DFT results

compound, space group, case, functional, remark, result
W3CrB4, P1, -, rev-vdW-DF2, -, density of electronic states g(E) within roughly 0.4 eV on either side of the Fermi level 0.478 states/eV per atom
PtAg3, Pm-3m, "Re substituting for Ag, 1 in 24", HSE06, -, density of electronic states g(E) within roughly 0.4 eV on either side of the Fermi level 0.280 states/eV per atom
Y₃Ir₂In₄, #174, "neutral vacancy on the Y sublattice, supercell size: 27 atoms", GAM, -, density of electronic states g(E) within roughly 0.4 eV on either side of the Fermi level 0.645 states/eV per atom
Fe₃Sn₂Ge, #191, -, SCAN+rVV10, not the ground state, density of electronic states g(E) within roughly 0.4 eV on either side of the Fermi level 0.541 states/eV per atom; spin polarisation in the vicinity of the Fermi level -7.89 %; maximum site-projected spin moment 2.510 Bohr magnetons
TaMo₂, #164, "substitutional Re on the Mo site (next to 2 Mo and 6 Ta), sublattice concentration 1/24", r²SCAN, -, density of electronic states g(E) within roughly 0.4 eV on either side of the Fermi level 0.513 states/eV per atom
NiCuAl₃, #156, "substitutional Fe on the Ni site, 25% Fe doping", HSE06, -, density of electronic states g(E) within roughly 0.4 eV on either side of the Fermi level 0.190 states/eV per atom
NiIn₅, #140, -, r²SCAN, -, density of electronic states g(E) within roughly 0.4 eV on either side of the Fermi level 0.315 states/eV per atom
TiMoPd, #129, -, r²SCAN, -, density of electronic states g(E) within roughly 0.4 eV on either side of the Fermi level 0.639 states/eV per atom
Sr4SbP2, I-42d, "neutral P-on-Sb antisite, 28-atom cell", LDA, -, density of electronic states g(E) within roughly 0.4 eV on either side of the Fermi level 0.789 states/eV per atom
Ba₂Pd₃Ga₄Sn, #21, "neutral vacancy on the Ga sublattice (site 1 of 3), supercell size: 30 atoms", vdW-DF2, -, density of electronic states g(E) within roughly 0.4 eV on either side of the Fermi level 0.518 states/eV per atom
VFe₂Pd₄Pt₂, #12, -, r²SCAN, doubtful, density of electronic states g(E) within roughly 0.4 eV on either side of the Fermi level 0.629 states/eV per atom; spin polarisation in the vicinity of the Fermi level -49.82 %; maximum site-projected spin moment 3.367 Bohr magnetons; alloy formation enthalpy from the Fmmm parent compounds VFe₂Pd₆ and VFe₂Pt₆ -10.51 meV/atom
La₈Ge₃AsTe₄, #166, "substitutional Se on the Te site (site 2 of 2), sublattice concentration 1/8", SOGGA, -, density of electronic states g(E) within roughly 0.4 eV on either side of the Fermi level 0.291 states/eV per atom
CaPtSiGe₂, #107, -, PBEsol, -, density of electronic states g(E) within roughly 0.4 eV on either side of the Fermi level 0.309 states/eV per atom
Nb₂W₂CN₃, #156, "substitutional Ti on the Nb site (site 1 of 4), 8.33% Ti doping", PBEsol, -, density of electronic states g(E) within roughly 0.4 eV on either side of the Fermi level 0.248 states/eV per atom
ScZr₅Rh₆, #65, -, r²SCAN+SOC, -, density of electronic states g(E) within roughly 0.4 eV on either side of the Fermi level 0.858 states/eV per atom
filled skutterudite BaOs₄Sb₁₂, -, -, r²SCAN+D3(BJ)-ATM, -, density of electronic states g(E) within roughly 0.4 eV on either side of the Fermi level 0.722 states/eV per atom